Calculated properties

WC run on Sc6As2PSb3 (space group C2/m) (remark: doubtful: it includes the strain energy of another functional's geometry) finished: ΔE_mix vs. R-3m Sc2AsSb and R-3m Sc2PSb = 1.882 meV per atom